crystal  method  work per unit area to separate the interface into two free surfaces [J m-2]  shortest film–substrate distance [angstrom]  interface dipole potential step ΔV [eV]
cubic ZnS(100)/cubic LaN(100)  r2SCAN+rVV10  1.48  1.96  1.91